{"compound": "low-density a-InGaZnO4 model with ρ = 5.53 g·cm⁻³", "system": "In atom (bonded to 5 O at 2.10 to 2.22 Å), sample 8, generated by quenching, no defect introduced", "method": "r2SCAN", "remark": "such values missed their lab check, which had only other elements; a learned potential made the glass", "C_Q(¹¹⁵In) [MHz]": -149, "EFG tensor asymmetry": 0.56}
{"compound": "alpha-quartz SiO2", "space_group": "P3_221", "system": "Si monovacancy, charge -1, spin 1/2, about C1 symmetry, nucleus: O with 2 Si at 1.60 to 1.78 Å, part of the defect, 3.0 Å from the atom with the most spin", "method": "DD-PBE0 on HSE06 geometries", "remark": "this charge is never the stable one", "¹⁷O hyperfine coupling (Axx + Ayy + Azz)/3 [MHz]": 0.27, "¹⁷O anisotropic HFCC A_aniso (A∥ = A_iso + 2A_aniso) [MHz]": -0.32, "eQV_zz/h at the ¹⁷O nucleus [MHz]": -7.18, "net spin within the atom's Voronoi cell [electrons]": -0.001}